Calculated properties

Crystal; Symmetry; Functional; Result
Y₈Sn₃SbTe₄; R3̄m, No. 166; r2SCAN+rVV10; "mean Bader charge (Y) 1.70 e; mean Bader charge (Sn) -1.99 e; mean Bader charge (Sb) -1.82 e; mean Bader charge (Te) -1.45 e"
Ba₂BiV₂O₇(PO₄); P2₁/c, No. 14; r2SCAN; "field gradient Vzz (Bi) -25.3 ×10²¹ V/m²; field gradient's asymmetry (Bi) 0.07; quadrupole coupling size (Bi) 258 MHz; highest NQR line (Bi) 43.0 MHz; field gradient Vzz (P) -4.19 ×10²¹ V/m²; field gradient's asymmetry (P) 0.47"
TlScSe₄; P4/nbm, No. 125; r2SCAN+rVV10 shifted to the HSE06 gap; "refractive index at 589 nm (across c) 4.09; refractive index at 589 nm (along c) 3.41"
Fe₆OF₁₁; Cm, No. 8; r2SCAN+U; "shear modulus 36.7 GPa; Young's modulus 99.3 GPa; Poisson ratio 0.35; density 4.30 g/cm³; hydrostatic bulk modulus 113 GPa; universal anisotropy index 1.7"
Tl₄I₃F; Immm, No. 71; r2SCAN+rVV10; "electrons per atom (filled shells, F 2p) 5.6; band centre from the valence band top (filled shells, F 2p) -3.46 eV"
Fr2NaCeI6; Fm-3m; r2SCAN+U; magnetisation 0.024 T
BaLa3Mg4; Pmmm; r2SCAN; volume 33.7 Å³/atom
Y₅AuGa₂; I4/mcm, No. 140; r2SCAN; states at Fermi level with spin-orbit coupling 0.69 per eV per atom
Mg3Au12Ga; P4/mmm; r2SCAN; "wavelength (dip in reflectance) 470 nm; reflectance (dip in reflectance) 53 %"
C₂₈H₁₆N₁₀NiS₄; I4̄, No. 82; r2SCAN+rVV10; formation energy 0.10 eV/atom
Fe₂MnGe; F4̄3m, No. 216; r2SCAN; "unscreened plasma energy of free electrons 5.74 eV; lowest plasmon 19.24 eV; sunlight absorbed by an opaque piece 43 %; daylight through a 10 nm film 30 %; mean interband ε2 from 800 to 2500 nm 20"
ordered SrAu₂Ga₁.₅Al₀.₅; P4̄m2, No. 115; r2SCAN; states at Fermi level with spin-orbit coupling 0.41 per eV per atom
CuNi₂AsO₆; R3, No. 146; r2SCAN+U; "bulk over shear modulus 2.18; longitudinal sound speed 7.21 km/s; transverse sound speed 3.85 km/s; mean sound speed 4.30 km/s; Debye temperature 603 K; minimum lattice thermal conductivity 1.8 W/(m K)"
BaMnGe₂S₆; C2/c, No. 15; r2SCAN; "mean Bader charge (Ba) 1.54 e; mean Bader charge (Mn) 1.30 e; mean Bader charge (Ge) 1.42 e; mean Bader charge (S) -0.95 e"
La₆Sb₃AsP₂; C2/m, No. 12; r2SCAN+rVV10; volume 31.4 Å³/atom
Sc2HfPt9; P4/mmm; r2SCAN; "mean Bader charge (Sc) 1.72 e; mean Bader charge (Hf) 2.00 e; mean Bader charge (Pt) -0.60 e"
AuSn; Fddd, No. 70; r2SCAN; states at the Fermi level 0.46 per eV per atom
TaWIr₂; Pmma, No. 51; r2SCAN; states at the Fermi level 0.58 per eV per atom
BaLaAu2; P4/mmm; r2SCAN; "electrons per atom (filled shells, Au 5d) 9.7; band centre from the Fermi level (filled shells, Au 5d) -4.77 eV"
V2RhPd; P4/mmm; r2SCAN; "width of hyperbolic range 0.00 eV; mean interband ε2 from 800 to 2500 nm 50"
Cs₃Ir₂O₆; R3̄, No. 148; r2SCAN; "electrons per atom (filled shells, Cs 5p) 5.9; band centre from the valence band top (filled shells, Cs 5p) -8.66 eV; electrons per atom (filled shells, Ir 5d) 6.6; band centre from the valence band top (filled shells, Ir 5d) -3.88 eV; electrons per atom (filled shells, O 2p) 4.9; band centre from the valence band top (filled shells, O 2p) -3.82 eV"
Fe₃GaSn₂; P6/mmm, No. 191; r2SCAN; formation energy 0.00 eV/atom
ErTaO₄; P2/c, No. 13; r2SCAN; "electron mass (at 36° from c) 1.3 m_e; electron mass (at 36° from the normal to the bc plane) 2.6 m_e; electron mass (along b) 2.9 m_e"
EuThV₂O₈; I4̄m2, No. 119; r2SCAN; "sizes of spin moments (with spin-orbit coupling, Eu) 6.43 μB; sizes of spin moments (with spin-orbit coupling, V) 0.14 μB; net spin moment (with spin-orbit coupling) 6.98 μB per formula unit"